First-principles data

At the HSE06 level, a Cl dopant on an O site (ClO) (site 1 of 3) in HfAsO₄F in C2/m, no. 12 (on 1 of 16 sublattice sites) shows a computed largest spacing between adjacent energy levels near the Fermi level of 2.278 eV, a computed energy of the lowest unoccupied state relative to the highest occupied state of 2.064 eV, a net spin magnetisation per cell of 1 μ_B and a largest local spin magnetic moment μ_spin of 0.284 μ_B. At the MGGAC level, Ga4PAsSb2 in Cm shows a computed largest spacing between adjacent energy levels near the Fermi level of 1.248 eV and a computed energy of the lowest unoccupied state relative to the highest occupied state of 1.248 eV.